{"compound": "an As vacancy near the interface of pseudomorphic In0.5Al0.5As on In0.5Ga0.5As(001)", "system": "3.7 Å into the In0.5Ga0.5As from interface 1, at a site bonded to 2 Ga + 2 In", "method": "HISS", "remark": "one site in one model; the defect moves or rebonds away from this site; not converged with the cell's size; the same calculation in HSE06 missed its lab check", "effective Hubbard correlation energy U of the defect at charge -2 [eV]": -0.27}
{"compound": "silicon vacancy near the interface of HfO₂/SiO₂ on the (001) surface of Si", "system": "site coordinated to 4 Si in the Si layer, 7.2 Å below its upper (001) interface with SiO₂ (interface 1)", "method": "hybrid DFT (HSE06)", "remark": "one site in one model; a nearby site is lower; a lower state of another sort isn't counted; the defect moves or rebonds away from this site; this method missed its lab check", "effective Hubbard correlation energy U of the defect at charge 0 [eV]": 0.29, "effective Hubbard correlation energy U of the defect at charge -1 [eV]": 0.43}
{"compound": "interstitial O atom in the vicinity of the a-Al₂O₃/a-InGa₃Zn₂O₈ interface", "system": "1.9 Å into the amorphous InGa3Zn2O8 from interface 1, bonded to 2 Ga + 1 Zn at charge +1, bonded to 1 Ga + 1 In + 1 Zn at charge -2", "method": "DFT (r2SCAN)", "remark": "one site in one model; the defect moves or rebonds away from this site; its depth differs with its charge; the same calculation in HSE06 missed its lab check", "effective Hubbard correlation energy U of the defect at charge 0 [eV]": 0.66}
{"compound": "N_O near the a-Al₂O₃/a-InGaZnO₄ interface", "system": "layer: amorphous InGaZnO₄, distance from interface 2: 1.8 Å, bonded atoms: 2 In + 2 Zn", "method": "TASK", "remark": "one site in one model; the same calculation in HSE06 missed its lab check", "effective Hubbard correlation energy U of the defect at charge 0 [eV]": 0.39}
{"compound": "an As vacancy near the interface of HfO2 on Ga-terminated GaAs(001)", "system": "7.6 Å into the GaAs from interface 1, the upper cation-terminated (001) face of GaAs against HfO2, at a site bonded to 4 Ga", "method": "hybrid DFT (HSE06)", "remark": "one site in one model; includes a wider rearrangement of the stack; this method missed its lab check", "effective Hubbard correlation energy U of the defect at charge -1 [eV]": 0.90}
{"compound": "interstitial O atom in the vicinity of the a-HfO₂/a-InGaZnO₄ interface", "system": "0.0 Å into amorphous HfO₂ from interface 1, bonded to 2 O at charge +2 and to 1 Ga + 1 Hf + 1 Zn at charge -2", "method": "TASK", "remark": "one site in one model; includes a wider rearrangement of the stack; the defect moves or rebonds away from this site; the same calculation in HSE06 missed its lab check", "effective Hubbard correlation energy U of the defect at charge 0 [eV]": 1.51}
{"compound": "Ga vacancy near the Al₂O₃/Ga-terminated GaAs(001) interface", "system": "d = 3.2 Å from interface 1 on the GaAs side, upper GaAs (001) face with cation termination contacting Al₂O₃, 4×As coordination", "method": "hybrid DFT (HSE06)", "remark": "one site in one model; includes a wider rearrangement of the stack; the defect moves or rebonds away from this site; not converged with the cell's size; this method missed its lab check", "effective Hubbard correlation energy U of the defect at charge +2 [eV]": -0.19, "effective Hubbard correlation energy U of the defect at charge +1 [eV]": 1.07, "effective Hubbard correlation energy U of the defect at charge 0 [eV]": -0.29}
{"compound": "Ga vacancy near the interface between Al₂O₃ and As-terminated In₀.₅Ga₀.₅As(001)", "system": "5.4 Å from interface 1 toward the In₀.₅Ga₀.₅As bulk, top As-terminated (001) In₀.₅Ga₀.₅As/Al₂O₃ boundary, bonds to 4 As", "method": "DFT (r2SCAN)", "remark": "one site in one model; the defect moves or rebonds away from this site; the same calculation in HSE06 missed its lab check", "effective Hubbard correlation energy U of the defect at charge +2 [eV]": -0.37}
{"compound": "interstitial O atom in the vicinity of the a-ZrO₂/a-Al₂O₃ interface", "system": "5.1 Å from interface 2 in a-Al₂O₃, bonded to 2 O for q = +2 and to 3 Al for q = -2", "method": "DFT (r2SCAN)", "remark": "one site in one model; the defect moves or rebonds away from this site; its depth differs with its charge; the same calculation in HSE06 missed its lab check", "effective Hubbard correlation energy U of the defect at charge +1 [eV]": -0.22, "effective Hubbard correlation energy U of the defect at charge 0 [eV]": 1.06}
{"compound": "oxygen at an interstitial site near the junction of orthorhombic-phase Hf₀.₅Zr₀.₅O₂(100) and amorphous SiO₂", "system": "0.4 Å into the orthorhombic Hf0.5Zr0.5O2 from interface 2, bonded to 1 Hf + 1 Si + 1 Zr at charge +2, bonded to 1 Hf + 1 Si + 1 Zr at charge -2", "method": "TASK", "remark": "one site in one model; its rebonding leaves an atom further out short of a bond; the defect moves or rebonds away from this site; its depth differs with its charge; the same calculation in HSE06 missed its lab check", "effective Hubbard correlation energy U of the defect at charge +1 [eV]": 0.69}
{"compound": "Ga_Hf near the a-HfO₂/a-InGa₃Zn₂O₈ interface", "system": "interface 1, depth 6.1 Å into a-HfO₂, 7 oxygen neighbors", "method": "HISS", "remark": "one site in one model; includes a wider rearrangement of the stack; involves a charge at which the stack's own anions bond to each other; the same calculation in HSE06 missed its lab check", "effective Hubbard correlation energy U of the defect at charge +1 [eV]": 0.69, "effective Hubbard correlation energy U of the defect at charge 0 [eV]": -0.51}
{"compound": "P on Si's site near the interface of SiO2 on Si(001) (model 3)", "system": "interface 2, depth 1.5 Å into a-SiO₂, 4 oxygen neighbors", "method": "hybrid DFT (HSE06)", "remark": "one site in one model; includes a wider rearrangement of the stack; not converged with the cell's size; this method missed its lab check", "effective Hubbard correlation energy U of the defect at charge 0 [eV]": -0.11}
{"compound": "Ga-site vacancy close to the interface of Si₃N₄ on the polar Al₀.₂₅Ga₀.₇₅N faces", "system": "Al₀.₂₅Ga₀.₇₅N side of interface 1 (metal face (0001), against Si₃N₄), 5.8 Å deep, coordinated by 4 N", "method": "TASK", "remark": "one site in one model; the defect moves or rebonds away from this site; a broken-symmetry spin state; the same calculation in HSE06 missed its lab check", "effective Hubbard correlation energy U of the defect at charge +2 [eV]": -0.40, "effective Hubbard correlation energy U of the defect at charge +1 [eV]": 0.02}
{"compound": "vacancy on the Si site near the SiO₂-on-4H-SiC(11̄00) interface", "system": "1.1 Å deep in the 4H-SiC at interface 2, bonded to 3 C atoms and 1 O atoms", "method": "DFT (r2SCAN)", "remark": "one site in one model; includes a wider rearrangement of the stack; its rebonding leaves an atom further out short of a bond; not converged with the cell's size; a broken-symmetry spin state; the same calculation in HSE06 missed its lab check", "effective Hubbard correlation energy U of the defect at charge -2 [eV]": 0.57, "effective Hubbard correlation energy U of the defect at charge -3 [eV]": 1.01}
{"compound": "W at the Hf site near the interface of a-HfO₂ on ML WSe₂", "system": "interface 1, depth 5.9 Å into a-HfO₂, 7 oxygen neighbors", "method": "r2SCAN+rVV10", "remark": "one site in one model; the same calculation in HSE06 missed its lab check", "effective Hubbard correlation energy U of the defect at charge +1 [eV]": 0.25}
{"compound": "N_O near the SiO₂/GaN polar-face interfaces", "system": "interface 2 between GaN (N face, (0001̄)) and amorphous SiO₂, 2.6 Å into the SiO₂, 2 Si nearest neighbours", "method": "DFT (r2SCAN)", "remark": "one site in one model; includes a wider rearrangement of the stack; not converged with the cell's size; the same calculation in HSE06 missed its lab check", "effective Hubbard correlation energy U of the defect at charge +1 [eV]": 0.46}